First-principles data

Formula  Space group  System  Functional  Remark  D(E) averaged from about 0.2 eV below to about 0.2 eV above EF [states/eV per atom]  Near-EF spin polarization [%]  max. atomic spin moment ms [Bohr magnetons]
orthorhombic CrCo₅  Amm2  (0 1 0) facet, film 6.1 angstroms in thickness  GGA-PBEsol  doubtful  1.375  -28.04  1.908